Simulation summary

formula & system & functional & remark & result \\
\hline
free-standing (001) slab of polar orthorhombic (Pca21) Hf0.5Zr0.5O2 with 6 cation layers & polar axis along c, alternating Hf/Zr layers, 3 F⁻ added to the positive face and 3 F substituted for O on the negative face per 1×2 cell (53 Å²) & r2SCAN+rVV10 & not checked against measurements; it may have no barrier to the lower form; only metastable & mean cation–anion bond length in cation layer 1 (numbered from the positively polarized face) 2.079 Å; mean cation–anion bond length in cation layer 2 (numbered from the positively polarized face) 2.141 Å; mean cation–anion bond length in cation layer 3 (numbered from the positively polarized face) 2.139 Å; mean cation–anion bond length in cation layer 4 (numbered from the positively polarized face) 2.139 Å; mean cation–anion bond length in cation layer 5 (numbered from the positively polarized face) 2.138 Å; mean cation–anion bond length in cation layer 6 (numbered from the positively polarized face) 2.085 Å \\
free-standing (100) slab of nonpolar orthorhombic (Pbcn) HfO2 with 6 cation layers & hkl for a 4.9 × 5.7 × 5.2 Å cell, ε_biax = +1.5%, bare & r2SCAN+rVV10 & not checked against measurements & average bond length in cation layer 1 from the surface (averaged over both surfaces) 2.009 Å; average bond length in cation layer 2 from the surface (averaged over both surfaces) 2.084 Å; average bond length in cation layer 3 from the surface (averaged over both surfaces) 2.086 Å \\
free-standing (010) slab of polar orthorhombic (Pca21) ZrO2 with 6 cation layers & polar axis: c, adsorbed NH3: 2 per face, cell area: 27 Å² & r2SCAN+rVV10 & not checked against measurements & average bond length in cation layer 1 from the surface (averaged over both surfaces) 2.166 Å; average bond length in cation layer 2 from the surface (averaged over both surfaces) 2.149 Å; average bond length in cation layer 3 from the surface (averaged over both surfaces) 2.150 Å \\